Simulation summary

ordered PtSe₀.₂₅S₀.₇₅ [P4̄m2], temperature: 300; Boltzmann equation in PET-MAD, on a structure that the potential relaxed and DFT didn't; orientationally averaged κ_ph at room temperature from the BTE with MLIP force constants: 41.97 W/m-K; κ_ph at room temperature along the most thermally conductive direction, from the BTE using a machine learning potential (MLP): 46.95 W/m-K; Boltzmann-transport lattice thermal conductivity κ_l along the poorest-conducting direction at room temperature from a machine-learned force field: 32 W/m-K; anisotropy factor κ_lat(max)/κ_lat(min) at room temperature from the BTE with MLIP force constants: 1.47; average lattice thermal conductivity without isotope scattering at room temperature from the Boltzmann transport equation with a machine-learned interatomic potential: 42.93 W/m-K; MLIP-BTE average phonon linewidth normalized by frequency at room temperature: 0.3 %
As1 Ir1 Te1 [Pmn2₁], temperature: 300; Boltzmann equation in PET-MAD, on a structure that the potential relaxed and DFT didn't; orientationally averaged κ_ph at room temperature from the BTE with MLIP force constants: 24.31 W/m-K; κ_ph at room temperature along the most thermally conductive direction, from the BTE using a machine learning potential (MLP): 29.51 W/m-K; Boltzmann-transport lattice thermal conductivity κ_l along the poorest-conducting direction at room temperature from a machine-learned force field: 21.11 W/m-K; anisotropy factor κ_lat(max)/κ_lat(min) at room temperature from the BTE with MLIP force constants: 1.40; average lattice thermal conductivity without isotope scattering at room temperature from the Boltzmann transport equation with a machine-learned interatomic potential: 24.98 W/m-K; MLIP-BTE average phonon linewidth normalized by frequency at room temperature: 0.3 %
Ga1 Li1 O8 Rh4 [F4̄3m], temperature: 300; Boltzmann equation in PET-MAD, on a structure that the potential relaxed and DFT didn't; orientationally averaged κ_ph at room temperature from the BTE with MLIP force constants: 46.20 W/m-K; κ_ph at room temperature along the most thermally conductive direction, from the BTE using a machine learning potential (MLP): 46.20 W/m-K; Boltzmann-transport lattice thermal conductivity κ_l along the poorest-conducting direction at room temperature from a machine-learned force field: 46.2 W/m-K; anisotropy factor κ_lat(max)/κ_lat(min) at room temperature from the BTE with MLIP force constants: 1.00; average lattice thermal conductivity without isotope scattering at room temperature from the Boltzmann transport equation with a machine-learned interatomic potential: 46.46 W/m-K; MLIP-BTE average phonon linewidth normalized by frequency at room temperature: 0.6 %
Na2SiO3 [Cmc21], temperature: 300; Boltzmann equation in PET-MAD (on a structure that the potential relaxed and DFT didn't); orientationally averaged κ_ph at room temperature from the BTE with MLIP force constants: 5.10 W/m-K; κ_ph at room temperature along the most thermally conductive direction, from the BTE using a machine learning potential (MLP): 7.00 W/m-K; Boltzmann-transport lattice thermal conductivity κ_l along the poorest-conducting direction at room temperature from a machine-learned force field: 3.80 W/m-K; anisotropy factor κ_lat(max)/κ_lat(min) at room temperature from the BTE with MLIP force constants: 1.87; average lattice thermal conductivity without isotope scattering at room temperature from the Boltzmann transport equation with a machine-learned interatomic potential: 5.10 W/m-K; MLIP-BTE average phonon linewidth normalized by frequency at room temperature: 2.9 %
Al1 Bi1 Ga1 Sb1 [R3m], temperature: 300, grain: 50; Boltzmann equation in PET-OMAD (on a structure that the potential relaxed and DFT didn't); orientationally averaged κ_ph at room temperature from the BTE with MLIP force constants: 11.70 W/m-K; κ_ph at room temperature along the most thermally conductive direction, from the BTE using a machine learning potential (MLP): 12.60 W/m-K; Boltzmann-transport lattice thermal conductivity κ_l along the poorest-conducting direction at room temperature from a machine-learned force field: 9.90 W/m-K; anisotropy factor κ_lat(max)/κ_lat(min) at room temperature from the BTE with MLIP force constants: 1.28; average lattice thermal conductivity without isotope scattering at room temperature from the Boltzmann transport equation with a machine-learned interatomic potential: 11.80 W/m-K; MLIP-BTE average phonon linewidth normalized by frequency at room temperature: 0.7 %
B2 S4 Sr1 [I422], temperature: 300; Boltzmann equation in PET-MAD, on a structure that the potential relaxed and DFT didn't; orientationally averaged κ_ph at room temperature from the BTE with MLIP force constants: 8.95 W/m-K; κ_ph at room temperature along the most thermally conductive direction, from the BTE using a machine learning potential (MLP): 20.12 W/m-K; Boltzmann-transport lattice thermal conductivity κ_l along the poorest-conducting direction at room temperature from a machine-learned force field: 3.36 W/m-K; anisotropy factor κ_lat(max)/κ_lat(min) at room temperature from the BTE with MLIP force constants: 5.99; average lattice thermal conductivity without isotope scattering at room temperature from the Boltzmann transport equation with a machine-learned interatomic potential: 9.34 W/m-K; MLIP-BTE average phonon linewidth normalized by frequency at room temperature: 1.4 %
Hf2 N2 Te1 [P6₃/mmc], temperature: 300; Boltzmann equation in PET-MAD, on a structure that the potential relaxed and DFT didn't; orientationally averaged κ_ph at room temperature from the BTE with MLIP force constants: 9.60 W/m-K; κ_ph at room temperature along the most thermally conductive direction, from the BTE using a machine learning potential (MLP): 12.21 W/m-K; Boltzmann-transport lattice thermal conductivity κ_l along the poorest-conducting direction at room temperature from a machine-learned force field: 4.38 W/m-K; anisotropy factor κ_lat(max)/κ_lat(min) at room temperature from the BTE with MLIP force constants: 2.79; average lattice thermal conductivity without isotope scattering at room temperature from the Boltzmann transport equation with a machine-learned interatomic potential: 10.08 W/m-K; MLIP-BTE average phonon linewidth normalized by frequency at room temperature: 0.9 %
Fe1 P1 S1 [P2₁/c], temperature: 300, grain: 50; Boltzmann equation in PET-MAD (on a structure that the potential relaxed and DFT didn't); orientationally averaged κ_ph at room temperature from the BTE with MLIP force constants: 69.80 W/m-K; κ_ph at room temperature along the most thermally conductive direction, from the BTE using a machine learning potential (MLP): 72.10 W/m-K; Boltzmann-transport lattice thermal conductivity κ_l along the poorest-conducting direction at room temperature from a machine-learned force field: 66.9 W/m-K; anisotropy factor κ_lat(max)/κ_lat(min) at room temperature from the BTE with MLIP force constants: 1.08; average lattice thermal conductivity without isotope scattering at room temperature from the Boltzmann transport equation with a machine-learned interatomic potential: 73.60 W/m-K; MLIP-BTE average phonon linewidth normalized by frequency at room temperature: 0.1 %
As1 Co1 S1 [Pmn2₁], temperature: 300; Boltzmann equation in PET-OMat, on a structure that the potential relaxed and DFT didn't; orientationally averaged κ_ph at room temperature from the BTE with MLIP force constants: 26.16 W/m-K; κ_ph at room temperature along the most thermally conductive direction, from the BTE using a machine learning potential (MLP): 27.61 W/m-K; Boltzmann-transport lattice thermal conductivity κ_l along the poorest-conducting direction at room temperature from a machine-learned force field: 24.94 W/m-K; anisotropy factor κ_lat(max)/κ_lat(min) at room temperature from the BTE with MLIP force constants: 1.11; average lattice thermal conductivity without isotope scattering at room temperature from the Boltzmann transport equation with a machine-learned interatomic potential: 26.27 W/m-K; MLIP-BTE average phonon linewidth normalized by frequency at room temperature: 0.3 %
In1 O2 Rb1 [R3̄m], temperature: 300; Boltzmann equation in PET-MAD, on a structure that the potential relaxed and DFT didn't; orientationally averaged κ_ph at room temperature from the BTE with MLIP force constants: 8.87 W/m-K; κ_ph at room temperature along the most thermally conductive direction, from the BTE using a machine learning potential (MLP): 9.83 W/m-K; Boltzmann-transport lattice thermal conductivity κ_l along the poorest-conducting direction at room temperature from a machine-learned force field: 6.95 W/m-K; anisotropy factor κ_lat(max)/κ_lat(min) at room temperature from the BTE with MLIP force constants: 1.41; average lattice thermal conductivity without isotope scattering at room temperature from the Boltzmann transport equation with a machine-learned interatomic potential: 8.93 W/m-K; MLIP-BTE average phonon linewidth normalized by frequency at room temperature: 2.2 %
Cu2 Li1 S4 V1 [P4̄2m], temperature: 300; Boltzmann equation in PET-MAD, on a structure that the potential relaxed and DFT didn't; orientationally averaged κ_ph at room temperature from the BTE with MLIP force constants: 8.14 W/m-K; κ_ph at room temperature along the most thermally conductive direction, from the BTE using a machine learning potential (MLP): 10.27 W/m-K; Boltzmann-transport lattice thermal conductivity κ_l along the poorest-conducting direction at room temperature from a machine-learned force field: 3.89 W/m-K; anisotropy factor κ_lat(max)/κ_lat(min) at room temperature from the BTE with MLIP force constants: 2.64; average lattice thermal conductivity without isotope scattering at room temperature from the Boltzmann transport equation with a machine-learned interatomic potential: 8.21 W/m-K; MLIP-BTE average phonon linewidth normalized by frequency at room temperature: 2.0 %
matlockite-type BaIF [P4/nmm], temperature: 300; Boltzmann equation in PET-MAD, on a structure that the potential relaxed and DFT didn't; orientationally averaged κ_ph at room temperature from the BTE with MLIP force constants: 1.50 W/m-K; κ_ph at room temperature along the most thermally conductive direction, from the BTE using a machine learning potential (MLP): 1.81 W/m-K; Boltzmann-transport lattice thermal conductivity κ_l along the poorest-conducting direction at room temperature from a machine-learned force field: 0.88 W/m-K; anisotropy factor κ_lat(max)/κ_lat(min) at room temperature from the BTE with MLIP force constants: 2.05; average lattice thermal conductivity without isotope scattering at room temperature from the Boltzmann transport equation with a machine-learned interatomic potential: 1.50 W/m-K; MLIP-BTE average phonon linewidth normalized by frequency at room temperature: 4.0 %
K2 Mg1 Ni2 O6 [C2/m], temperature: 300; Boltzmann equation in PET-MAD, on a structure that the potential relaxed and DFT didn't; orientationally averaged κ_ph at room temperature from the BTE with MLIP force constants: 9.61 W/m-K; κ_ph at room temperature along the most thermally conductive direction, from the BTE using a machine learning potential (MLP): 13.10 W/m-K; Boltzmann-transport lattice thermal conductivity κ_l along the poorest-conducting direction at room temperature from a machine-learned force field: 4.33 W/m-K; anisotropy factor κ_lat(max)/κ_lat(min) at room temperature from the BTE with MLIP force constants: 3.03; average lattice thermal conductivity without isotope scattering at room temperature from the Boltzmann transport equation with a machine-learned interatomic potential: 9.96 W/m-K; MLIP-BTE average phonon linewidth normalized by frequency at room temperature: 1.2 %
NaTi2Ni3Bi3 [Imm2], temperature: 300; Boltzmann equation in PET-OMat (on a structure that the potential relaxed and DFT didn't); orientationally averaged κ_ph at room temperature from the BTE with MLIP force constants: 4.50 W/m-K; κ_ph at room temperature along the most thermally conductive direction, from the BTE using a machine learning potential (MLP): 5.00 W/m-K; Boltzmann-transport lattice thermal conductivity κ_l along the poorest-conducting direction at room temperature from a machine-learned force field: 4.00 W/m-K; anisotropy factor κ_lat(max)/κ_lat(min) at room temperature from the BTE with MLIP force constants: 1.26; average lattice thermal conductivity without isotope scattering at room temperature from the Boltzmann transport equation with a machine-learned interatomic potential: 4.60 W/m-K; MLIP-BTE average phonon linewidth normalized by frequency at room temperature: 1.1 %
Ba2CdAs2 [Ibam], temperature: 300; Boltzmann equation in PET-MAD, on a structure that the potential relaxed and DFT didn't; orientationally averaged κ_ph at room temperature from the BTE with MLIP force constants: 0.85 W/m-K; κ_ph at room temperature along the most thermally conductive direction, from the BTE using a machine learning potential (MLP): 1.09 W/m-K; Boltzmann-transport lattice thermal conductivity κ_l along the poorest-conducting direction at room temperature from a machine-learned force field: 0.61 W/m-K; anisotropy factor κ_lat(max)/κ_lat(min) at room temperature from the BTE with MLIP force constants: 1.79; average lattice thermal conductivity without isotope scattering at room temperature from the Boltzmann transport equation with a machine-learned interatomic potential: 0.85 W/m-K; MLIP-BTE average phonon linewidth normalized by frequency at room temperature: 4.5 %
Os1 Sb2 [Pnnm], temperature: 300; Boltzmann equation in PET-MAD, on a structure that the potential relaxed and DFT didn't; orientationally averaged κ_ph at room temperature from the BTE with MLIP force constants: 20.68 W/m-K; κ_ph at room temperature along the most thermally conductive direction, from the BTE using a machine learning potential (MLP): 23.25 W/m-K; Boltzmann-transport lattice thermal conductivity κ_l along the poorest-conducting direction at room temperature from a machine-learned force field: 18.35 W/m-K; anisotropy factor κ_lat(max)/κ_lat(min) at room temperature from the BTE with MLIP force constants: 1.27; average lattice thermal conductivity without isotope scattering at room temperature from the Boltzmann transport equation with a machine-learned interatomic potential: 21.23 W/m-K; MLIP-BTE average phonon linewidth normalized by frequency at room temperature: 0.3 %
Ba1 K2 Sn1 Te4 [I4̄2m], temperature: 300; Boltzmann equation in PET-OMAD, on a structure that the potential relaxed and DFT didn't; orientationally averaged κ_ph at room temperature from the BTE with MLIP force constants: 0.34 W/m-K; κ_ph at room temperature along the most thermally conductive direction, from the BTE using a machine learning potential (MLP): 0.41 W/m-K; Boltzmann-transport lattice thermal conductivity κ_l along the poorest-conducting direction at room temperature from a machine-learned force field: 0.31 W/m-K; anisotropy factor κ_lat(max)/κ_lat(min) at room temperature from the BTE with MLIP force constants: 1.33; average lattice thermal conductivity without isotope scattering at room temperature from the Boltzmann transport equation with a machine-learned interatomic potential: 0.35 W/m-K; MLIP-BTE average phonon linewidth normalized by frequency at room temperature: 6.3 %
Cd1 Na1 Sb1 [Pnma], temperature: 300; Boltzmann equation in PET-MAD, on a structure that the potential relaxed and DFT didn't; orientationally averaged κ_ph at room temperature from the BTE with MLIP force constants: 0.98 W/m-K; κ_ph at room temperature along the most thermally conductive direction, from the BTE using a machine learning potential (MLP): 1.25 W/m-K; Boltzmann-transport lattice thermal conductivity κ_l along the poorest-conducting direction at room temperature from a machine-learned force field: 0.69 W/m-K; anisotropy factor κ_lat(max)/κ_lat(min) at room temperature from the BTE with MLIP force constants: 1.80; average lattice thermal conductivity without isotope scattering at room temperature from the Boltzmann transport equation with a machine-learned interatomic potential: 0.98 W/m-K; MLIP-BTE average phonon linewidth normalized by frequency at room temperature: 4.8 %
delafossite CuRhO₂, temperature: 300; Boltzmann equation in PET-MAD (on a structure that the potential relaxed and DFT didn't); orientationally averaged κ_ph at room temperature from the BTE with MLIP force constants: 53.40 W/m-K; κ_ph at room temperature along the most thermally conductive direction, from the BTE using a machine learning potential (MLP): 53.90 W/m-K; Boltzmann-transport lattice thermal conductivity κ_l along the poorest-conducting direction at room temperature from a machine-learned force field: 53.2 W/m-K; anisotropy factor κ_lat(max)/κ_lat(min) at room temperature from the BTE with MLIP force constants: 1.01; average lattice thermal conductivity without isotope scattering at room temperature from the Boltzmann transport equation with a machine-learned interatomic potential: 54.50 W/m-K; MLIP-BTE average phonon linewidth normalized by frequency at room temperature: 2.8 %
delafossite CuScO₂ [R3̄m], temperature: 300; Boltzmann equation in PET-MAD (on a structure that the potential relaxed and DFT didn't); orientationally averaged κ_ph at room temperature from the BTE with MLIP force constants: 25.40 W/m-K; κ_ph at room temperature along the most thermally conductive direction, from the BTE using a machine learning potential (MLP): 36.90 W/m-K; Boltzmann-transport lattice thermal conductivity κ_l along the poorest-conducting direction at room temperature from a machine-learned force field: 19.6 W/m-K; anisotropy factor κ_lat(max)/κ_lat(min) at room temperature from the BTE with MLIP force constants: 1.88; average lattice thermal conductivity without isotope scattering at room temperature from the Boltzmann transport equation with a machine-learned interatomic potential: 26.00 W/m-K; MLIP-BTE average phonon linewidth normalized by frequency at room temperature: 1.4 %
B2 Ba1 Se4 [Cccm], temperature: 300, grain: 50; Boltzmann equation in PET-MAD, on a structure that the potential relaxed and DFT didn't; orientationally averaged κ_ph at room temperature from the BTE with MLIP force constants: 2.94 W/m-K; κ_ph at room temperature along the most thermally conductive direction, from the BTE using a machine learning potential (MLP): 5.76 W/m-K; Boltzmann-transport lattice thermal conductivity κ_l along the poorest-conducting direction at room temperature from a machine-learned force field: 1.25 W/m-K; anisotropy factor κ_lat(max)/κ_lat(min) at room temperature from the BTE with MLIP force constants: 4.61; average lattice thermal conductivity without isotope scattering at room temperature from the Boltzmann transport equation with a machine-learned interatomic potential: 3.10 W/m-K; MLIP-BTE average phonon linewidth normalized by frequency at room temperature: 1.7 %
Pt1 S4 Ti1 [P3̄m1], temperature: 300; Boltzmann equation in PET-MAD, on a structure that the potential relaxed and DFT didn't; orientationally averaged κ_ph at room temperature from the BTE with MLIP force constants: 20.38 W/m-K; κ_ph at room temperature along the most thermally conductive direction, from the BTE using a machine learning potential (MLP): 30.19 W/m-K; Boltzmann-transport lattice thermal conductivity κ_l along the poorest-conducting direction at room temperature from a machine-learned force field: 0.74 W/m-K; anisotropy factor κ_lat(max)/κ_lat(min) at room temperature from the BTE with MLIP force constants: 40.79; average lattice thermal conductivity without isotope scattering at room temperature from the Boltzmann transport equation with a machine-learned interatomic potential: 20.83 W/m-K; MLIP-BTE average phonon linewidth normalized by frequency at room temperature: 5.6 %
Li2CaMgCl6 [C2/c], temperature: 300; Boltzmann equation in PET-MAD, on a structure that the potential relaxed and DFT didn't; orientationally averaged κ_ph at room temperature from the BTE with MLIP force constants: 0.92 W/m-K; κ_ph at room temperature along the most thermally conductive direction, from the BTE using a machine learning potential (MLP): 1.28 W/m-K; Boltzmann-transport lattice thermal conductivity κ_l along the poorest-conducting direction at room temperature from a machine-learned force field: 0.63 W/m-K; anisotropy factor κ_lat(max)/κ_lat(min) at room temperature from the BTE with MLIP force constants: 2.05; average lattice thermal conductivity without isotope scattering at room temperature from the Boltzmann transport equation with a machine-learned interatomic potential: 0.93 W/m-K; MLIP-BTE average phonon linewidth normalized by frequency at room temperature: 5.6 %
BaSrBe4P4 [P4/mmm], temperature: 300; Boltzmann equation in PET-OMAD (on a structure that the potential relaxed and DFT didn't); orientationally averaged κ_ph at room temperature from the BTE with MLIP force constants: 4.50 W/m-K; κ_ph at room temperature along the most thermally conductive direction, from the BTE using a machine learning potential (MLP): 5.90 W/m-K; average lattice thermal conductivity without isotope scattering at room temperature from the Boltzmann transport equation with a machine-learned interatomic potential: 4.50 W/m-K; MLIP-BTE average phonon linewidth normalized by frequency at room temperature: 2.6 %; phonon mean free path at 50% cumulative lattice thermal conductivity at room temperature (BTE, machine-learning potential): 5.7 nm
I2 Nb1 O1 [Pmn2₁], temperature: 300; Boltzmann equation in PET-MAD, on a structure that the potential relaxed and DFT didn't; orientationally averaged κ_ph at room temperature from the BTE with MLIP force constants: 9.48 W/m-K; κ_ph at room temperature along the most thermally conductive direction, from the BTE using a machine learning potential (MLP): 16.35 W/m-K; Boltzmann-transport lattice thermal conductivity κ_l along the poorest-conducting direction at room temperature from a machine-learned force field: 0.63 W/m-K; anisotropy factor κ_lat(max)/κ_lat(min) at room temperature from the BTE with MLIP force constants: 25.99; average lattice thermal conductivity without isotope scattering at room temperature from the Boltzmann transport equation with a machine-learned interatomic potential: 9.49 W/m-K; MLIP-BTE average phonon linewidth normalized by frequency at room temperature: 1.4 %
Na3 O5 Rb2 Ta1 [C2/c], temperature: 300; Boltzmann equation in PET-MAD, on a structure that the potential relaxed and DFT didn't; orientationally averaged κ_ph at room temperature from the BTE with MLIP force constants: 1.29 W/m-K; κ_ph at room temperature along the most thermally conductive direction, from the BTE using a machine learning potential (MLP): 1.63 W/m-K; Boltzmann-transport lattice thermal conductivity κ_l along the poorest-conducting direction at room temperature from a machine-learned force field: 1.00 W/m-K; anisotropy factor κ_lat(max)/κ_lat(min) at room temperature from the BTE with MLIP force constants: 1.63; average lattice thermal conductivity without isotope scattering at room temperature from the Boltzmann transport equation with a machine-learned interatomic potential: 1.29 W/m-K; MLIP-BTE average phonon linewidth normalized by frequency at room temperature: 4.1 %
TiGe2O6 [P42/mnm], temperature: 300, grain: 20; Boltzmann equation in PET-MAD, on a structure that the potential relaxed and DFT didn't; orientationally averaged κ_ph at room temperature from the BTE with MLIP force constants: 19.63 W/m-K; κ_ph at room temperature along the most thermally conductive direction, from the BTE using a machine learning potential (MLP): 23.73 W/m-K; Boltzmann-transport lattice thermal conductivity κ_l along the poorest-conducting direction at room temperature from a machine-learned force field: 17.58 W/m-K; anisotropy factor κ_lat(max)/κ_lat(min) at room temperature from the BTE with MLIP force constants: 1.35; average lattice thermal conductivity without isotope scattering at room temperature from the Boltzmann transport equation with a machine-learned interatomic potential: 20.05 W/m-K; MLIP-BTE average phonon linewidth normalized by frequency at room temperature: 1.5 %
K1 O2 Rh1 [P6₃/mmc], temperature: 300; Boltzmann equation in PET-MAD (on a structure that the potential relaxed and DFT didn't); orientationally averaged κ_ph at room temperature from the BTE with MLIP force constants: 37.50 W/m-K; κ_ph at room temperature along the most thermally conductive direction, from the BTE using a machine learning potential (MLP): 50.60 W/m-K; Boltzmann-transport lattice thermal conductivity κ_l along the poorest-conducting direction at room temperature from a machine-learned force field: 11.3 W/m-K; anisotropy factor κ_lat(max)/κ_lat(min) at room temperature from the BTE with MLIP force constants: 4.48; average lattice thermal conductivity without isotope scattering at room temperature from the Boltzmann transport equation with a machine-learned interatomic potential: 39.00 W/m-K; MLIP-BTE average phonon linewidth normalized by frequency at room temperature: 0.5 %
Ba1 In2 P2 [Imm2], temperature: 300; Boltzmann equation in PET-MAD, on a structure that the potential relaxed and DFT didn't; orientationally averaged κ_ph at room temperature from the BTE with MLIP force constants: 6.34 W/m-K; κ_ph at room temperature along the most thermally conductive direction, from the BTE using a machine learning potential (MLP): 6.85 W/m-K; Boltzmann-transport lattice thermal conductivity κ_l along the poorest-conducting direction at room temperature from a machine-learned force field: 6.04 W/m-K; anisotropy factor κ_lat(max)/κ_lat(min) at room temperature from the BTE with MLIP force constants: 1.13; average lattice thermal conductivity without isotope scattering at room temperature from the Boltzmann transport equation with a machine-learned interatomic potential: 6.36 W/m-K; MLIP-BTE average phonon linewidth normalized by frequency at room temperature: 2.0 %
NaYO2 [R-3m], temperature: 300, grain: 20; Boltzmann equation in PET-MAD, on a structure that the potential relaxed and DFT didn't; orientationally averaged κ_ph at room temperature from the BTE with MLIP force constants: 6.93 W/m-K; κ_ph at room temperature along the most thermally conductive direction, from the BTE using a machine learning potential (MLP): 8.82 W/m-K; Boltzmann-transport lattice thermal conductivity κ_l along the poorest-conducting direction at room temperature from a machine-learned force field: 3.17 W/m-K; anisotropy factor κ_lat(max)/κ_lat(min) at room temperature from the BTE with MLIP force constants: 2.78; average lattice thermal conductivity without isotope scattering at room temperature from the Boltzmann transport equation with a machine-learned interatomic potential: 6.94 W/m-K; MLIP-BTE average phonon linewidth normalized by frequency at room temperature: 2.7 %
wolframite-type GaTaO₄, temperature: 300; Boltzmann equation in PET-MAD, on a structure that the potential relaxed and DFT didn't; orientationally averaged κ_ph at room temperature from the BTE with MLIP force constants: 9.88 W/m-K; κ_ph at room temperature along the most thermally conductive direction, from the BTE using a machine learning potential (MLP): 12.48 W/m-K; Boltzmann-transport lattice thermal conductivity κ_l along the poorest-conducting direction at room temperature from a machine-learned force field: 7.15 W/m-K; anisotropy factor κ_lat(max)/κ_lat(min) at room temperature from the BTE with MLIP force constants: 1.75; average lattice thermal conductivity without isotope scattering at room temperature from the Boltzmann transport equation with a machine-learned interatomic potential: 9.91 W/m-K; MLIP-BTE average phonon linewidth normalized by frequency at room temperature: 1.8 %
Cu1 O5 P1 Th3 [P3m1], temperature: 300; Boltzmann equation in PET-OMat, on a structure that the potential relaxed and DFT didn't; orientationally averaged κ_ph at room temperature from the BTE with MLIP force constants: 6.48 W/m-K; κ_ph at room temperature along the most thermally conductive direction, from the BTE using a machine learning potential (MLP): 8.69 W/m-K; Boltzmann-transport lattice thermal conductivity κ_l along the poorest-conducting direction at room temperature from a machine-learned force field: 2.07 W/m-K; anisotropy factor κ_lat(max)/κ_lat(min) at room temperature from the BTE with MLIP force constants: 4.20; average lattice thermal conductivity without isotope scattering at room temperature from the Boltzmann transport equation with a machine-learned interatomic potential: 6.50 W/m-K; MLIP-BTE average phonon linewidth normalized by frequency at room temperature: 2.4 %